Simulation summary

At the HSE06 on r²SCAN geometries level, a Ga atom (bonded to 4 O; 3.75 Å from the defect) at interstitial H (charge -1; as H on metal; nearest metals In at 1.9 Å, In at 2.1 Å, Ga at 3.1 Å, Ga at 3.1 Å and Zn at 3.4 Å) in underdense amorphous InGaZnO$_{4}$ of density 5.24 g/cm³ (remark: such values missed their lab check; a learned potential made the glass; usually not the lowest form at this charge) shows a C_Q(⁷¹Ga) of -9.3 MHz.